First-principles data

Formula & Symmetry & Case & Theory & Remark & Result & experiment \\
\hline
chalcopyrite copper aluminum disulfide & - & - & HSE06 hybrid DFT & - & calculated band gap 3.1 eV & band gap 3.5 eV (chalcopyrite, direct) \\
SrRh2P2 & I4/mmm & - & DFT (PBEsol) & - & density 6.62 g/cm³; energy above competing phases 40 meV/atom; states at Fermi level 0.54 per eV per atom & - \\
ordered Ga$_{0.5}$Al$_{0.5}$N & P3m1, #156 & - & r²SCAN's bands fitted to HSE06's (with spin-orbit coupling) & - & band gap of the bands used, in HSE06 with spin-orbit coupling 4.23 eV & - \\
Sn$_{3}$NiY$_{3}$ & C2/m, #12 & - & r²SCAN+rVV10, harmonic & - & root-mean-square displacement of Sn along one axis at 298 K by r2SCAN with dispersion forces 0.0851 Å & - \\
Sc$_{4}$C$_{5}$ & Pbam, #55 & (211) slab & r2SCAN meta-GGA & - & surface energy 1.4 J/m² & - \\
Fe$_{9}$Ca$_{4}$O$_{17}$ & P1, #1 & - & r²SCAN+U & - & bulk modulus 145 GPa & - \\
Sb$_{2}$OSe$_{2}$ & C2/m, #12 & - & r²SCAN+rVV10 & - & magnetic moment 0.0 μB per atom & - \\
Ga2GeSe & P-4m2 & (112) surface & r²SCAN+rVV10 & - & ionization energy 5.1 eV & - \\
Bi$_{2}$RhLa & P4/nmm, #129 & - & r²SCAN+rVV10 & the magnetic order is undecided & largest atomic moment 0.42 μB; magnetisation 0.05 T; size of the spin polarisation at Fermi level 7 %; lead of parallel spins over the best other order 1 meV per magnetic atom & - \\
Ca3Mg5Si8O24 & P1 & - & HSE06 hybrid DFT & - & static dielectric constant 8 & - \\
Ca$_{2}$Ge$_{7}$O$_{16}$ & P$\bar{4}$b2, #117 & - & r2SCAN meta-GGA & - & shear modulus 35 GPa; Young's modulus 97 GPa & - \\
SnBeCu$_{2}$Te$_{4}$ & I$\bar{4}$, #82 & temperature: 300, mass of: Be, mass: 65.4 & Boltzmann equation in r²SCAN+rVV10, with Be's mass set to 65.4 & - & mean lattice thermal conductivity at 300 K by the Boltzmann equation in r2SCAN, with one element's mass changed 9.23 W/(m K); lattice thermal conductivity in its best direction at 300 K by the Boltzmann equation in r2SCAN, with one element's mass changed 9.65 W/(m K); lattice thermal conductivity in its worst direction at 300 K by the Boltzmann equation in r2SCAN, with one element's mass changed 8.41 W/(m K); ratio of the best direction's lattice thermal conductivity to the worst's at 300 K by the Boltzmann equation in r2SCAN, with one element's mass changed 1.15; mean lattice thermal conductivity with one isotope of each element at 300 K by the Boltzmann equation in r2SCAN, with one element's mass changed 9.43 W/(m K); mean width of the phonons, as a share of their frequency, at 300 K by the Boltzmann equation in r2SCAN, with one element's mass changed 0.98 % & - \\
ZnCaBa & P4/nmm, #129 & - & r²SCAN+rVV10 & the magnetic order is undecided & largest atomic moment 0.06 μB; magnetisation 0.01 T; size of the spin polarisation at Fermi level 8 %; lead of parallel spins over the best other order 1 meV per magnetic atom & - \\
Ca3MoO6 & P21/c & - & HSE06 hybrid DFT & - & calculated least direct gap 4.00 eV; calculated band gap with spin-orbit coupling 3.80 eV & - \\
wurtzite CdS & P63mc & - & a fit to the RPA's screening (on r²SCAN's bands) & - & inverse range of the screening 1.22 Å⁻¹ & - \\
scheelite-type yttrium arsenate & - & - & HSE06 hybrid DFT & - & calculated band gap 6.2 eV & - \\
Al$_{6}$Mn$_{6}$Tm & Imm2, #44 & (101) slab & r2SCAN meta-GGA & - & surface energy 1.7 J/m² & - \\
ordered Mg$_{0.5}$Hg$_{0.5}$Se & I$\bar{4}$2d, #122 & - & r²SCAN with independent particles and HSE06's gap, where absorption reaches 1 per μm & - & photon energy at which absorption reaches 1 per μm 1.70 eV & - \\
Al$_{2}$Ge$_{2}$O$_{7}$ & C2/c, #15 & (110) slab & r2SCAN meta-GGA & - & surface energy 1.3 J/m² & - \\
La$_{5}$As$_{4}$Br & I4/m, #87 & - & r2SCAN meta-GGA & - & product of λ and the phonons' mean square energy in r2SCAN, with any correction for spin-orbit coupling 56 meV²; logarithmic mean energy of the phonons that couple in r2SCAN, with any correction for spin-orbit coupling 14.6 meV & - \\
In$_{2}$ZnGeAs$_{4}$ & I$\bar{4}$2m, #121 & - & Boltzmann equation in r²SCAN+rVV10 & - & share of the lattice thermal conductivity that is tunnelling between modes at 300 K by the Boltzmann equation in r2SCAN 0.82 %; ratio of the best direction's lattice thermal conductivity to the worst's at 300 K by the Boltzmann equation in r2SCAN 1.03; lattice thermal conductivity in its worst direction at 300 K by the Boltzmann equation in r2SCAN 13.03 W/(m K); mean width of the phonons, as a share of their frequency, at 300 K by the Boltzmann equation in r2SCAN 1.07 %; mean lattice thermal conductivity in r2SCAN with dispersion forces at 300 K 13.34 W/(m K) & - \\
NaSrVF6 & P212121 & - & r²SCAN+U & - & shear modulus 15 GPa; Young's modulus 40 GPa & - \\
GaZnTlO$_{4}$ & R3m, #160 & - & HSE06 hybrid DFT & - & complexity factor of the electrons in HSE06 1; electron mass in HSE06, in the lightest direction 0.22 mₑ; electron mass in HSE06, in the heaviest direction 0.24 mₑ; assured complexity factor of the electrons in HSE06 1; assured density-of-states mass of the electrons in HSE06 0.22 mₑ; least vertical distance from the electrons' band to the next, near its edge, in HSE06, up to 5 eV 3.44 eV & - \\
MnNiCuO$_{4}$ & P4$_{1}$22, #91 & - & harmonic phonons (r²SCAN+U, with PBEsol+U's Born charges) & - & lowest optical phonon at Γ (negative if imaginary) by r2SCAN+U 65 cm⁻¹; highest phonon at Γ without the LO shift by r2SCAN+U 681 cm⁻¹; lowest phonon among the waves that double the cell (negative if imaginary) by r2SCAN+U 65 cm⁻¹; most imaginary phonon (negative, or 0 if there is none) by r2SCAN+U 0 cm⁻¹; top of the phonon spectrum by r2SCAN+U 690 cm⁻¹; mean phonon frequency by r2SCAN+U 372 cm⁻¹ & - \\
InRbTe$_{2}$ & I4/mcm, #140 & - & HSE06+D3 & - & calculated band gap 1.8 eV & - \\
cubic sodium tungsten bronze (WNaO$_{3}$) & - & - & r2SCAN meta-GGA & - & magnetic moment 0.0 μB per atom & - \\
brownmillerite-type dicalcium aluminate & - & - & Boltzmann equation in r²SCAN & - & share of the lattice thermal conductivity that is tunnelling between modes at 300 K by the Boltzmann equation in r2SCAN 16.13 %; ratio of the lattice thermal conductivity in r2SCAN at 300 K in the best direction to that in the worst 1.33; lattice thermal conductivity in r2SCAN at 300 K in the worst direction 4.67 W/(m K); mean width of the phonons, as a share of their frequency, in r2SCAN at 300 K 3.3 %; mean lattice thermal conductivity at 300 K by the Boltzmann equation in r2SCAN 5.46 W/(m K) & - \\
Be$_{2}$Mo$_{2}$Ta & P4/mbm, #127 & wavelength: 633, thickness: 10 & r²SCAN, for the best-conducting or the mean polarisation & above a zero of ε1 at 1.44 eV that is too damped to count & energy of the lowest plasmon for the best-conducting or the mean polarisation 22.04 eV & - \\
Pb2ScSbO6 & C2/c & (111) surface & r2SCAN meta-GGA & - & surface energy 0.9 J/m² & - \\
Li$_{6}$Sb$_{2}$As & P$\bar{6}$2m, #189 & - & r2SCAN meta-GGA & - & shear modulus 27 GPa; Young's modulus 66 GPa & - \\
Zr3Al2N & P4132 & - & HSE06 hybrid DFT & - & free path beyond which half of the heat is carried at 300 K by the Boltzmann equation in HSE06 68.8 nm; share of the heat-carrying phonons' scattering that is by four-phonon collisions at 300 K by the Boltzmann equation in HSE06 2.2 % & - \\
cubic barium chloride & - & - & HSE06, on the structure from r²SCAN+rVV10, of the electrons alone, at long wavelengths & - & birefringence in HSE06 0.000; refractive index in HSE06 1.661 & BaCl2 (monoclinic): refractive index 1.7361 (single value) \\